crystal & symmetry & measured & theory & E_form [eV/atom] \\
\hline
Zn5ClO31N9 & P1, #1 & - & r2SCAN+rVV10 & -0.6 \\
Cr2FeLiO7 & C2, #5 & - & r2SCAN+U & -1.8 \\
InAu4 & I4/m, #87 & - & DFT-PBE & -0.1 \\
barium zirconium borate & R-3c, #167 & - & DFT (r2SCAN) & -3.2 \\
Mn2O5P & C2/c, #15 & - & DFT (r2SCAN) & -2.2 \\
Cs2TiS3 & Cmcm & - & r2SCAN+rVV10 & -1.6 \\
lithium cobalt phosphate & Imma, #74 & - & r2SCAN+U & -2.2 \\
Sn2OI2 & Ibam & - & r2SCAN+rVV10 & -0.8 \\
P4S16 & P-1 & - & r2SCAN+D4 & -0.1 \\
UNi4B2 & P42/mnm & - & DFT (r2SCAN) & -0.3 \\
La2Au3Sb & Pmm2 & - & DFT (r2SCAN) & -1.0 \\
vacancy-ordered double perovskite cesium hexabromoplatinate & Fm-3m, #225 & - & HSEsol & -1.2 \\
magnesium indium selenide & R-3m, #166 & - & DFT-PBE & -0.8 \\
PtPdBr4 & P2/c, #13 & - & HSE06+D3 & -0.3 \\
Ir3CaGe2 & P6/mmm, #191 & - & DFT (r2SCAN) & -0.6 \\
InNiCl3 & Pnma, #62 & - & r2SCAN+U+rVV10 & -1.0 \\
Cr3Co2O8 & R-3m, #166 & - & DFT (r2SCAN) & -1.9 \\
palladium tetrafluoride & I41md, #109 & - & DFT (r2SCAN) & -1.4 \\
LaK6Sb3 & Cmc21, #36 & - & r2SCAN+rVV10 & -0.7 \\
sodium lanthanum sulfide & I41/amd, #141 & - & r2SCANh & -2.2 \\
nickel dioxide & Pa-3, #205 & - & r2SCAN+rVV10 & -0.8 \\
MoMn2O5 & I41/amd, #141 & - & r2SCAN+U+rVV10 & -1.9 \\
InCd4Gd & F-43m, #216 & - & DFT (r2SCAN) & -0.1 \\
WTi3B6 & Amm2, #38 & - & DFT (r2SCAN) & -1.0 \\
Ni3B4 & Immm, #71 & - & DFT-PBE & -0.1 \\
Cr2LiO4 & Imma, #74 & - & DFT (r2SCAN) & -2.2 \\
LaNi2SbO6 & C2/m & - & r2SCAN+rVV10 & -2.0 \\
RbPbLu4Te4 & R-3m & - & DFT (r2SCAN) & -1.3 \\
RhAcN & P42/mmc & - & DFT (r2SCAN) & -0.9 \\
FeGe2TaO8 & Pm, #6 & - & r2SCAN+U & -2.2 \\
ScOCl & Pmmn & formation enthalpy = -957.3 kJ/mol (298 K) & r2SCAN+rVV10 & -3.3 \\
Be4BaO5 & Pmn21, #31 & - & DFT (r2SCAN) & -2.9 \\